DFT results

Task: estimate the r2SCAN result for Mg-site Cr in MgZn<sub>7</sub>Se<sub>8</sub> [F-43m] (chemically ordered alloy).
Answer: nearest-neighbor Cr-Se distance (charge state +2) 2.38 Å, Cr displacement from the ideal lattice site, charge state +2 0.03 Å, nearest-neighbor Cr-Se distance (charge state +1) 2.45 Å, Cr displacement from the ideal lattice site, charge state +1 0.07 Å, nearest-neighbor Cr-Se distance (charge state 0) 2.49 Å and Cr displacement from the ideal lattice site, charge state 0 0.01 Å